Calculated properties

| crystal | system | method | remark | result |
|---|---|---|---|---|
| substitutional Si on Mo sites at the (112)[1-10] symmetric tilt grain boundary of C11b-MoSi2 | a single antisite in a boundary cell of area 0.82 nm² | RPBE | not checked against measurements; the antisite atom relaxes over 1 Å off that site | ΔE_seg for the lowest-energy segregation site, bulk MoSi2 substitutional reference (negative = attractive) -2.21 eV |
| manganese substituted on an Mo site at the coincidence interface of tetragonal MoSi2(110) with Si-terminated 3C-polytype SiC(111) | areal solute density 1/0.71 nm⁻², commensurate 4:9 surface cells, θ = 0.1°, ε(SiC) = -2%, -2.3% | r2SCAN | not checked against measurements; an idealized interface, with no sites tried inside the SiC | ΔE_seg for the lowest-energy segregation site, bulk MoSi2 substitutional reference (negative = attractive) -1.23 eV |
| substitutional Sb on Si sites at the MoSi2(110)/TaN(0001) interface (tetragonal MoSi2, Ta-terminated WC-type TaN) | solute substitution for Si at a distance of 3.4 Å from the interface plane, one solute per 0.71 nm², 4:9 surface-cell coincidence, 0.1° rotation, strain on TaN 2.8% and 2.5% | r2SCAN | not checked against measurements; an idealized interface, with no sites tried inside the TaN | ΔE_seg from a substitutional site in bulk MoSi2 (negative = attractive) -0.13 eV |
| Cu substituting for Mo at the coincidence interface of tetragonal MoSi2(110) with N-terminated wurtzite AlN(000-1) | substituting on the most compressed Mo site, one solute atom per 0.71 nm², matched at 4:9 surface cells, rotated by 0.1°, AlN strained by -2.8% and -3.1% | r2SCAN | not checked against measurements; an idealized interface, with no sites tried inside the AlN | ΔE_seg from a substitutional site in bulk MoSi2 (negative = attractive) -2.47 eV |